## NiZr3O in Cmcm, under biaxial strain of +1.5% in the (010) plane
DFT (PBEsol) results
energy relative to the unstrained cell: 6.209 meV/atom
mean in-plane stress, positive in tension: 4.226 GPa

## C40 CrSi2, uniaxially strained by +2% along [11-20]
DFT (r2SCAN) results
energy relative to the unstrained cell: 5.758 meV/atom
uniaxial stress, positive in tension: 7.798 GPa

## PbAuLa in P63mc, strained +0.75% in shear between [1-100] and [0001]
DFT (r2SCAN) results
energy relative to the unstrained cell: 0.199 meV/atom
shear stress: 0.311 GPa

## Si6CSn4Ge in P1, -1.5% biaxial strain in the (010) plane, other dimensions held
PET-MAD-S 1.6 (machine-learned potential) results
energy relative to the unstrained cell: 5.918 meV/atom
mean in-plane stress, positive in tension: -2.888 GPa

## NbZnF6 in Fm-3m, (001) plane strained biaxially by -1.5%, remaining dimensions unchanged
vdW-DF-C09 results
energy relative to the unstrained cell: 6.461 meV/atom
mean in-plane stress, positive in tension: -4.530 GPa

## Sn3Rh5 in Cmmm, under biaxial strain of -2.4% in the (001) plane
DFT (r2SCAN) results
remark: doubtful
energy relative to the unstrained cell: 17.85 meV/atom

## ordered Si0.5Ge0.25Sn0.25 in P2/m, under biaxial strain of +1% in the (010) plane
GFN1-xTB (tight binding) results
energy relative to the unstrained cell: 1.974 meV/atom
mean in-plane stress, positive in tension: 1.277 GPa

## Sn2ZrS4Se2 in C2/m, under biaxial strain of +1.5% in the (001) plane
r²SCAN+D3(BJ) results
energy relative to the unstrained cell: 4.610 meV/atom
mean in-plane stress, positive in tension: 2.052 GPa

## Al2TaTi3C2 in P3m1, under biaxial strain of +0.75% in the (10-10) plane
PET-OMAD-S (machine-learned potential) results
energy relative to the unstrained cell: 1.606 meV/atom
mean in-plane stress, positive in tension: 2.403 GPa

## Ca2SnO4 in Pbam, +2% biaxial strain in the (100) plane
rigid-ion Morse (force field) results
energy relative to the unstrained cell: 7.888 meV/atom
mean in-plane stress, positive in tension: 4.667 GPa

## Sc4Ba3O9 in R-3, under biaxial strain of -2% in the (0001) plane
rigid-ion Morse (force field) results
energy relative to the unstrained cell: 11.24 meV/atom
mean in-plane stress, positive in tension: -6.356 GPa

## TiNaSe4 in P21/c, (010) plane strained biaxially by +3%, remaining dimensions unchanged
PET-MAD-S 1.6 (machine-learned potential) results
energy relative to the unstrained cell: 8.447 meV/atom
mean in-plane stress, positive in tension: 1.722 GPa

## Cu3Ni2 in Immm, (100) plane strained biaxially by +2%, remaining dimensions unchanged
MEAM (force field) results
energy relative to the unstrained cell: 9.916 meV/atom
mean in-plane stress, positive in tension: 6.584 GPa

## AuAgMo16 in C2/m, uniaxially strained by -1.6% along [100]
EAM (force field) results
energy relative to the unstrained cell: 3.620 meV/atom
uniaxial stress, positive in tension: -4.554 GPa

## Al3Nb4 in I4/mmm, under biaxial strain of -1.5% in the (001) plane
PET-OMat-S (machine-learned potential) results
energy relative to the unstrained cell: 5.571 meV/atom
mean in-plane stress, positive in tension: -3.409 GPa

## CuLa3 in Pnma, under biaxial strain of +0.75% in the (001) plane
PET-MAD-S 1.6 (machine-learned potential) results
energy relative to the unstrained cell: 0.475 meV/atom
mean in-plane stress, positive in tension: 0.339 GPa

## Al2MgO4 spinel in Fd-3m, uniaxially strained by -1.5% along [111]
rigid-ion Morse (force field) results
energy relative to the unstrained cell: 2.008 meV/atom
uniaxial stress, positive in tension: -4.532 GPa

## SbGa3Se4Te2 in Cm, +1.6% uniaxial strain along [100], other dimensions held
PET-MAD-S 1.6 (machine-learned potential) results
energy relative to the unstrained cell: 1.154 meV/atom
uniaxial stress, positive in tension: 0.728 GPa

## ordered Mg0.5Zn0.5S in P-4m2, under biaxial strain of +1.5% in the (001) plane
SevenNet-l3i5 (machine-learned potential) results
energy relative to the unstrained cell: 1.966 meV/atom
mean in-plane stress, positive in tension: 0.961 GPa

## ordered Cd0.4Hg0.4Zn0.2Se in I-4m2, uniaxially strained by -1% along [001]
PET-OMAD-S (machine-learned potential) results
energy relative to the unstrained cell: 0.223 meV/atom
uniaxial stress, positive in tension: -0.258 GPa

## SnHgAg2STe3 in Cm, under biaxial strain of -0.8% in the (010) plane
OFR2 results
energy relative to the unstrained cell: 0.878 meV/atom
mean in-plane stress, positive in tension: -0.502 GPa

## wadsleyite-type Zn2SiO4, under biaxial strain of +1.5% in the (001) plane
rigid-ion Morse (force field) results
energy relative to the unstrained cell: 4.036 meV/atom
mean in-plane stress, positive in tension: 4.364 GPa

## Cs3NbO4 in Imm2, -0.75% biaxial strain in the (001) plane
DFT (r2SCAN) results
energy relative to the unstrained cell: 0.598 meV/atom
mean in-plane stress, positive in tension: -0.357 GPa

## Mo3S4Te2 in P3m1, -3% biaxial strain in the (0001) plane
rev-vdW-DF2 results
energy relative to the unstrained cell: 28.49 meV/atom
mean in-plane stress, positive in tension: -7.122 GPa